DFT results

Crystal & Space group & Theory & Atomic volume [Å3/atom] \\
\hline
YZrGe2 & Cmcm & r2SCAN+rVV10 & 20.6 \\